First-principles data

With r2SCAN, we obtain for monoclinic ZrHf5N6 (space group P2/m) (-1% uniaxial strain along [010]) a lattice parameter a of 5.563 angstrom, a length of lattice vector b of 3.162 angstrom, a c lattice constant of 7.869 angstrom, a density ρ of 12.81 g/cm3, a mean NN distance of 2.240 angstrom and a minimum distance from N to its nearest neighbors of 2.212 angstrom.